With r2SCAN meta-GGA, we obtain for Au2CaO8Sr4 [I4/mmm] a heat of formation of -2.18 eV atom⁻¹. Calculations on MgTeO4 [P2/c] with r2SCAN meta-GGA yield an electron density-of-states effective mass of 0.39 m₀, a density of states effective mass of holes mdh of 5.82 m₀, a minimum interband spacing to the next-higher band over near-edge electron states of 2.24 eV, an electron effective mass in the lightest direction of 0.36 m₀, a largest principal value of the conduction-band effective mass tensor of 0.48 m₀ and an energy separation between the CBM and the opposite-spin conduction band edge of 0.00 eV. Calculations on NaO8Ta3 [C2/c] with r2SCAN meta-GGA yield a heat of formation of -3.02 eV atom⁻¹. Calculations on B5Ir3Ta2 [C2/m] with r2SCAN meta-GGA yield a net magnetization of 0.00 μB/atom. With r2SCAN meta-GGA, we obtain for the (211) face of MoNb3 [Fm-3m] a surface energy per unit area of 2.72 J m-2. With r²SCAN+rVV10, without spin-orbit coupling, over all directions, we obtain for BaCdFP [P4/nmm] a CBM effective mass of 0.30 m₀. Calculations on Mg2SeTe [R3m] with the study of doping limits (r²SCAN+rVV10, against HSE06's band edges) yield an n-type doping limit (E_CBM − EF) of -0.60 eV, a p-type Fermi-level pinning energy above the valence-band maximum of 0.13 eV and a minimum of the electron and hole doping limits of -0.60 eV. Calculations on Fe3Ir2 [C2/m] with r2SCAN meta-GGA yield a largest site-resolved magnetic moment of 3.03 μ_B, a μ0M of 0.00 T, a magnitude of the spin polarisation P at the Fermi energy of 0.00 % and an energy change from FM to the most stable non-FM ordering of -83 meV per magnetic atom. Calculations on As16AuBe8Si4Sn3 [I-4] with r2SCAN meta-GGA yield a net magnetization of 0.00 μB/atom. With r²SCAN+rVV10, we obtain for Sb3Sc3Zr2 [P6_3/mcm] an elongation of the equilibrium crystal shape of 1, a degree of flatness of the equilibrium particle shape of 1.04, a dominant facet family's share of the equilibrium crystal shape (ECS) area of 45 %, a surface energy weighted by Wulff facet area fractions of 1.416 J m-2, a formation energy E_f of 5 nm NPs of -0.692 eV atom⁻¹ and a particle sphericity from the Wulff construction of 0.95. Calculations on thiourea phase V (thiocarbamide) with r²SCAN+rVV10 yield a net magnetization of 0.00 μB/atom. Calculations on AgPd2Se3 [P-3m1] with r²SCAN+rVV10 (remark: with most of the surface rearranged) yield an elongation of the equilibrium crystal shape of 1, a degree of flatness of the equilibrium particle shape of 1.81, a dominant facet family's share of the equilibrium crystal shape (ECS) area of 35 %, a surface energy weighted by Wulff facet area fractions of 0.76 J m-2, a formation energy E_f of 5 nm NPs of -0.185 eV atom⁻¹ and a particle sphericity from the Wulff construction of 0.90. Calculations on InNb3O9 [P2_1] with DD-RSH-CAM with spin-orbit coupling yield a calculated electronic band gap of 5.16 eV. With r2SCAN meta-GGA, we obtain for Hf3N4Ta [Pm-3m] a rigidity modulus of 158 GPa and a modulus of elasticity in tension of 404 GPa. Calculations on skutterudite PrRu4Sb12 with r2SCAN meta-GGA yield a ρ of 8.19 g cm⁻³, an energy relative to competing phases of -9 meV atom⁻¹ and a density of states at the Fermi level of 0.49 per eV per atom. Calculations on CsP3Zn4 [P4/mmm] with r2SCAN meta-GGA yield a lowest E_f (antisite pair) of 4.45 eV. Calculations on the (001) surface of BaCu3O4 [Cmmm] with r2SCAN meta-GGA (remark: on (001), nearest to Cu and O) yield a DFT-r2SCAN reaction barrier for H2 dissociation from the adsorbed molecular precursor of 0.94 eV, a r2SCAN activation energy for H2 dissociation from the gas phase of 0.86 eV and a transition-state energy ETS for dissociative adsorption of H2 (r²SCAN) of 0.86 eV. With the study of doping limits (r²SCAN, against HSE06's band edges), we obtain for CdMgP4Si2 [I-4] an n-type doping limit (E_CBM − EF) of -0.21 eV and a p-type Fermi-level pinning energy above the valence-band maximum of 0.25 eV. With HSE06 hybrid DFT, we obtain for La4Al6O15 [C2/c] a calculated lowest direct bandgap of 6.14 eV, a ρ of 4.69 g cm⁻³ and an energy relative to competing phases of 93 meV atom⁻¹. Calculations on TaTe5 [Cmcm] with vdW-DF-cx yield a net magnetization of 0.00 μB/atom. With r2SCAN meta-GGA, we obtain for the (201) face of B2Cr3 [P4/mbm] (spin polarisation off) a work function of 5.00 eV. With r2SCAN meta-GGA, we obtain for the (0001) face of Rh2Sn2Ti [P-3m1] a surface energy per unit area of 0.73 J m-2. With r2SCAN meta-GGA, we obtain for the (112) face of Pt5Sn2 [P4/mmm] a H2O adsorption energy ΔE_ads in the molecular state from r2SCAN of -0.34 eV. With r²SCAN+rVV10, we obtain for Cd4SSe3 [P-43m] a volume per atom of 27.5 Å³/atom.